Calculated properties

compound & symmetry & theory & result \\
\hline
Au1 Nb2 Ni9 & P4/mmm & r2SCAN meta-GGA & zz component of the Nb electric-field-gradient tensor in its principal axis system 0.71 ×10²¹ V/m²; asymmetry parameter of the electric field gradient at Nb 0.00; Nb NQCC (absolute value) 5.49 MHz; max. NQR freq. (Nb) 0.915 MHz \\
Al1 B8 Nb2 V1 & P6/mmm & r2SCAN meta-GGA & zz component of the Nb electric-field-gradient tensor in its principal axis system 4.38 ×10²¹ V/m²; asymmetry parameter of the electric field gradient at Nb 0.00; Nb NQCC (absolute value) 33.9 MHz; max. NQR freq. (Nb) 5.65 MHz; zz component of the V electric-field-gradient tensor in its principal axis system 1.92 ×10²¹ V/m²; asymmetry parameter of the electric field gradient at V 0.00 \\
Ca1 Ga4 Sc3 & P4/mmm & r2SCAN meta-GGA & zz component of the Ca electric-field-gradient tensor in its principal axis system -0.09 ×10²¹ V/m²; asymmetry parameter of the electric field gradient at Ca 0.00; Ca NQCC (absolute value) 0.092 MHz; max. NQR freq. (Ca) 0.020 MHz; zz component of the Ga electric-field-gradient tensor in its principal axis system -0.42 ×10²¹ V/m²; asymmetry parameter of the electric field gradient at Ga 0.42 \\
In1 Zn28 & I-43m & r2SCAN meta-GGA & zz component of the In electric-field-gradient tensor in its principal axis system 0.00 ×10²¹ V/m² \\